{"formula": "HfMoCr₄", "sg": "F4̄3m, no. 216", "case": "point defect Na_{Hf}, 1/4 substitution", "xc": "PBEsol", "density of states within about 0.4 eV of the Fermi energy [states/eV per atom]": 0.845}
{"formula": "Sc₂SiS", "case": "(112̄0)-oriented film, around 7 Å thick, {110} surface in the parent cubic setting", "xc": "HSE06", "E_vac − EF [eV]": 3.97}